We ran optB88-vdW//rev-vdW-DF2 on CH₃CHNCH₃* → CH₃CNCH₃* + H* on Co/Si-terminated CoSi₂(110) (remark: not checked against measurements) and found that its reaction energy (each species adsorbed separately) is -0.08 eV. We ran r²SCAN on an In atom (with a share of the trapped electrons; neighbours O at 2.19, 2.25, 2.25, 2.31 and 2.32 Å; nearest metal In at 2.85 Å; 3.73 Å from the defect) at an O vacancy holding one H (charge -1; as H on metal; the missing O was bonded to 1 In and 2 Ga; nearest metals Ga at 1.9 Å, Ga at 2.0 Å, In at 2.3 Å, In at 3.0 Å and Zn at 3.5 Å) in amorphous In-Ga-Zn oxide (In:Ga:Zn = 2:1:1) (remark: such values missed their lab check, which had only other elements; a learned potential made the glass; it may ionize in a larger cell; metals trap two of the electrons, and in HSE06 such forms are almost never as stable as charge +1) and found that its quadrupole coupling C_Q of ¹¹⁵In is -209 MHz and its field-gradient asymmetry η is 0.32. When an O atom (bonded to 1 In, 1 Ga and 1 Zn at 1.82 to 2.03 Å) in amorphous In-Ga-Zn oxide (In:Ga:Zn = 1:3:6) (defect-free, quenched sample 7) is calculated with HSE06 on r2SCAN geometries (remark: such values missed their lab check; a learned potential made the glass), the quadrupole coupling C_Q of ¹⁷O is 4.85 MHz. When Ce_Zn-doped MgZnO₂ (Pmc21) at 12.5% site fraction, 2.6×10²¹ Ce/cm³ (ordered alloy, periodic array of neutral dopants, at the undoped r2SCAN lattice, no spin-orbit coupling) is calculated with r²SCAN (remark: not checked against measurements; the band is ill-defined, so it's taken as rigid; dopant states pin the Fermi level, so the carrier count is an estimate), the Fermi level above the conduction band edge is 1.352 eV. We ran binary-encounter-Bethe (BEB) theory on G0W0 levels//ωB97X-D3(BJ) on gaseous Mo(NtBu)2 (name: bis(tert-butylimido)molybdenum) (remark: not checked against measurements; a ground state's spin is unsure) and found that its electron-impact ionization rate coefficient (Maxwellian electrons, kT = 2 eV) is 1.7e-15 m³/s, its electron-impact ionization rate coefficient (Maxwellian electrons, kT = 3 eV) is 1e-14 m³/s, its electron-impact ionization rate coefficient (Maxwellian electrons, kT = 5 eV) is 5.7e-14 m³/s and its electron-impact ionization rate coefficient (Maxwellian electrons, kT = 10 eV) is 2.6e-13 m³/s. We ran HSE on a Si vacancy near the SiO₂ interface with fully relaxed (001)-oriented Si₀.₅Ge₀.₅ (8.9 Å into the Si0.5Ge0.5 from interface 2, at a site bonded to 2 Ge + 2 Si) (remark: one site in one model; not converged with the cell's size; this method missed its lab check; includes rebonding) and found that its vertical level above valence band of Si0.5Ge0.5 (charge -1 to -2) is 0.74 eV, its relaxation energy after the vertical transition (charge -1 to -2) is 0.23 eV, its vertical level above valence band of Si0.5Ge0.5 (charge -2 to -1) is 0.30 eV, its relaxation energy after the vertical transition (charge -2 to -1) is 0.21 eV and its mass-weighted displacement ΔQ between the charge states (-1/-2) is 10.5 amu^½ Å. We ran binary-encounter-Bethe (BEB) theory on G0W0 levels//ωB97X-D3(BJ) on gaseous BMeCl2 (name: dichloro(methyl)borane) (remark: not checked against measurements) and found that its total electron-impact ionization cross section at 12 eV is 0.0442 Å², its total electron-impact ionization cross section at 15 eV is 1.17 Å², its total electron-impact ionization cross section at 20 eV is 3.99 Å², its total electron-impact ionization cross section at 30 eV is 7.90 Å², its total electron-impact ionization cross section at 50 eV is 11.0 Å² and its total electron-impact ionization cross section at 70 eV is 11.5 Å². When a C–vacancy defect pair (C_B–V_B) in BN [F4̄3m, #216] (charge -1, spin 1/2, about Cs symmetry) is calculated with PBEsol on HSE06 geometries, the net spin on all the B atoms is 0.02 electrons, the net spin on all the C atoms is 0.00 electrons and the net spin on all the N atoms is 0.98 electrons. We ran LAK ΔSCF on r2SCAN geometries on the O atom (of those within 4 Å) whose 1s level changes most at interstitial H (charge -1) in In-Ga-Zn oxide (amorphous, 3:1:1 metal atomic ratio) (remark: not checked against measurements; a learned potential made the glass; without the cell's charged background, about 0.2 eV higher per unit of positive charge; some sites aren't minima in HSE06; some sites include a lasting rearrangement of the glass; most sites probably have a lower form) and found that its core-level O 1s binding-energy shift (relative to its element's mean in the defect-free film, mean over 32 sites) is -0.45 eV, its core-level O 1s binding-energy shift (relative to its element's mean in the defect-free film, lowest of 32 sites) is -1.18 eV, its core-level O 1s binding-energy shift (relative to its element's mean in the defect-free film, highest of 32 sites) is 0.71 eV, its core-level O 1s binding-energy shift (relative to its element's mean in the defect-free film, mean over the 3 sites where it's bonded to 2 In and 1 Ga) is -0.34 eV, its core-level O 1s binding-energy shift (relative to its element's mean in the defect-free film, mean over the 4 sites where it's bonded to 2 In and 1 Zn) is -0.83 eV and its core-level O 1s binding-energy shift (relative to its element's mean in the defect-free film, mean over the 3 sites where it's bonded to 3 In and 1 Zn) is -0.62 eV. When a Sc–W defect pair (Sc_Hf–W_Hf) in monoclinic HfO₂ [P2₁/c, #14] (charge 0, spin 1/2, about C1 symmetry, nucleus: W with 7 O at 1.90 to 2.22 Å, part of the defect and with the most spin) is calculated with PBEsol on HSE06 geometries (remark: transition-metal guests' couplings missed their lab check; the orbital term is left out, and may be large; the isotropic part lacks core polarization), the axial ¹⁸³W hyperfine coupling b (A∥ = a + 2b) is 33.1 MHz. When interstitial Pd diffusion in B4 ZnO (path: the lowest for long-range travel within one plane, charge +1) is calculated with r²SCAN (remark: a rival form or path lies close; the supercell may bias an open shell's anisotropy; not checked against measurements), the lowest principal value of the saddle's elastic dipole less the ground state's orientation average (positive if it expands the crystal) is -2.4 eV, the middle principal value of the saddle's elastic dipole less the ground state's orientation average (positive if it expands the crystal) is -1.4 eV and the highest principal value of the saddle's elastic dipole less the ground state's orientation average (positive if it expands the crystal) is 5.8 eV. We ran rev-vdW-DF2 on the band of the rock of CH3 bonded to C (mixed with the C-O stretch of O bonded to Al and C; the 2nd highest in wavenumber of 3 such; one mode per cell) at the reacting site after the step O-SiMe3* + AlMe2(OiPr) → O-AlMe(OiPr)* + SiMe4 (earlier: SiMe3(NMe2) binds at O-H and loses NMe2 as HNMe2) on α-cristobalite SiO₂(101) slab bearing 4.9 single silanols (≡Si-OH) per square nanometer of surface (1.6 nm² cell) (remark: not checked against measurements; the product may have lower forms) and found that its infrared intensity (per cell, field normal to the surface) is 5.3 km/mol. We ran HSE on an O atom (bonded to 1 Hf at 2.09 Å and 3 In at 2.22 to 2.39 Å; 2.3 Å from the defect's centre; 2.1 Å into the amorphous In2O3 from the interface) at an O vacancy (charge +2; 2.6 Å into the amorphous In2O3 from the interface) in a stack of amorphous HfO2 on amorphous In2O3 (remark: one small model of the interface; includes a wider rearrangement of the stack) and found that its intrinsic-atomic-orbital (IAO) charge of O (ground state) is -0.80 e. We ran r2SCAN on HSE06 geometries on a B–Fe defect pair (B_Ga–Fe_Ga) in wurtzite GaN (charge +1, spin 3, about C1 symmetry, nucleus: Ga with 4 N at 1.93 to 1.94 Å, 4.49 Å from the atom with the most spin) (remark: a state with opposed spins is lower; not HSE06's ground state) and found that its quadrupole coupling eQVzz/h of ⁶⁹Ga is 11.9 MHz and its net spin on the atom (in its Voronoi cell) is -0.006 electrons. When diffusion of subsurface Cl toward the Si-terminated tetragonal MoSi₂(112) surface (1.2 Cl atoms/nm², from its most stable site up to 2.15 Å deep to that on the surface) is calculated with rev-vdW-DF2 (remark: not checked against measurements; a host atom moved far off its site; metastable, as a structure with a displaced host atom lies over 1 eV lower; a lower route may have been missed; the saddle leads to a state with a displaced host atom; not the effective barrier, as the route passes a lower minimum that would trap the atom), the energy of the saddle point relative to the starting site (without zero-point energy) is 0.08 eV. When a surface Ir atom (bonded to 9 Ir, and to Cl of the adsorbate; 1.2 Å below the adsorbate-free surface's top heavy atom) beside intact adsorbed SiCl2 on Ir(111) with a quarter monolayer of O adsorbed at fcc hollows in a (2×2) pattern (coverage 0.98 per nm²) is calculated with r2SCAN on r2SCAN+rVV10 geometries (remark: a bond of the surface opens), the Bader charge of Ir (ground state) is 0.07 e and the Bader charge of Ir (with the core hole, counting its charge) is -0.09 e.